With vdW-DF3-opt1, we obtain for the neutral Ru$_{Sn}$ defect in ZrRu$_2$Sn [P4/mmm, no. 123] (32-atom simulation cell, with respect to the elemental phases) an energy of formation of 2.12 eV.
With MACE-MPA-0 (machine-learned potential), we obtain for the neutral V$_{N}$ defect (site 4 of 5) in Ga$_3$Al$_3$N$_5$P [Cm, no. 8] (36-atom simulation cell, with respect to the elemental phases) an energy of formation of 4.34 eV.
Calculations on Co substituting for Ir in RuIr3 [P63/mmc] (1 in 18) with DFT-LDA yield a DOS near E$_F$ (about ±0.4 eV) of 1.116 states/eV per atom, a DOS spin polarization near E$_F$ of 0.70 %, a M$_{tot}$ per cell of 1.379 μB and a highest spin moment of any atom of 1.000 μB.
Calculations on Si substituting for V in B-V2O5 [C2/c] (1 in 8) with GGA-PBEsol yield a computed energy separation between the highest filled and lowest empty states of 0.059 eV.
Calculations on the neutral V$_{P}$ defect (site 2 of 4) in InAl$_3$P$_4$ [R3m, no. 160] (supercell size: 32 atoms) with HISS yield a computed energy separation between the highest filled and lowest empty states of 0.000 eV.
With PET-OMat-S (machine-learned potential), we obtain for Co$_2$Ni$_4$Al$_9$ [R3, no. 146] a volume per atom of 13.8 Å³/atom.
With GGA-PBEsol, we obtain for Sc$_2$LiAlGa [Pmc2$_1$, no. 26] a DOS near E$_F$ (about ±0.4 eV) of 0.738 states/eV per atom, a highest zone-center phonon frequency of the computed cell of 421.4 cm^-1 and a formation energy referenced to the P4/mbm phases of Sc$_2$LiGa$_2$ and Sc$_2$LiAl$_2$ of -0.877 meV/atom.
Calculations on Ta$_2$NbW$_2$Mo [I4mm, no. 107] with BLYP (remark: doubtful: it includes the strain energy of another functional's geometry) yield an E$_{form}$ of -0.08 eV per atom.
Calculations on TaCuZn2 [Cmmm] with GGA-PBEsol yield a DOS near E$_F$ (about ±0.4 eV) of 0.374 states/eV per atom, a Hill-averaged shear modulus G$_H$ of 67.55 GPa, a Young's modulus E in the Hill approximation of 177.0 GPa, a ν$_{VRH}$ of 0.310, a polycrystalline P-wave velocity of 4.680 km s⁻¹ and a transverse elastic wave velocity in the polycrystal of 2.454 km s⁻¹.
Calculations on the neutral Ga$_{Co}$ defect (next to 3 Ga and 6 Zr) in Zr$_3$Co$_2$Ga$_4$ [P$\bar{6}$, no. 174] (supercell size: 27 atoms) with GGA-PBEsol yield a DOS near E$_F$ (about ±0.4 eV) of 0.436 states/eV per atom.
Calculations on a neutral P vacancy (site 3 of 7) in Ga3Al5P7As [R3m] (48-atom cell, from the pure elements) with HSE06 hybrid DFT (remark: doubtful: it includes the strain energy of another functional's geometry) yield an energy of formation of 4.06 eV.
Calculations on the neutral O$_{i}$ defect in NaAgF$_4$ [I4/mcm, no. 140] (24-atom simulation cell, with respect to the elemental phases) with r2SCAN meta-GGA yield an energy of formation of 2.20 eV.
With HSE06 hybrid DFT, we obtain for double perovskite Ca$_2$AlNbO$_6$(010) (d$_{slab}$ = 5.4 Å) a mean NN distance of 1.907 Å, a vertical distance between the film's topmost and bottommost nuclei of 4.809 Å and a shortest interatomic distance of 1.747 Å.
Calculations on W$_3$SeS$_5$ [Cm, no. 8] with GFN1-xTB (tight binding) (remark: doubtful: it relaxed to a cell whose proportions differ from the given one's by over 8%) yield a compression modulus of 61 GPa.
With GGA-PBEsol, we obtain for Hf$_4$NiGe [I422, no. 97] a lowest zone-center optical phonon frequency (negative if imaginary) of 49.58 cm^-1.
Calculations on a free-standing 2D crystal of TaSn$_2$SSe$_5$ [Cm, no. 8] (2L) with r²SCAN+D3(BJ)-ATM yield a DOS near E$_F$ (about ±0.2 eV) of 0.180 states/eV per atom.